{"formula": "Sc2HfNiCu2Al3", "sg": "Amm2", "case": "(010)-oriented surface, thickness t = 6.0 Å", "xc": "r²SCAN", "DOS within ~0.2 eV of E_F [states/eV per atom]": 0.923}
{"formula": "NiAlS2", "sg": "I-42d", "case": "(110)-oriented surface, thickness t = 5.5 Å", "xc": "PBEsol", "mean nearest-neighbor separation [Å]": 2.207, "distance between the top and bottom atomic planes of the slab [Å]": 4.301, "shortest interatomic contact [Å]": 2.151}
{"formula": "PtSeTe", "sg": "C2/m", "xc": "PBEsol", "lattice parameter a [Å]": 12.17, "b [Å]": 3.899, "unit-cell edge length c [Å]": 6.744}
{"formula": "MgZnCdS2Se", "sg": "Cc", "xc": "SCAN0", "remark": "doubtful: it includes the strain energy of another functional's geometry", "enthalpy of mixing ΔH_mix from the Cmc21 end members Mg2CdS2Se and Zn2CdS2Se [meV per atom]": 2.673}